| crystal | symmetry | functional | K0 [GPa] |
|---|---|---|---|
| CuAl4 | R-3m | HSE06 | 92 |
| Hf-Mo-Ru compound Hf2MoRu | No. 123 | SevenNet-l3i5 (machine-learned potential) | 170 |